Q: What does HSEsol give for Ge4Sn2S4TeSe (space group Cm, No. 8)?
A: The energy of mixing from Ge2SnS2Se and Ge2SnS2Te in the P3m1 structure is 1.694 meV/atom.